DFT results

Crystal & Space group & System & Method & Calculated energy gap between occupied and unoccupied states [eV] \\
\hline
Ga6AsSb5 & R3 & neutral Sb vacancy (site 2 of 3), 24-atom cell & DFT-PBEsol & 0.000 \\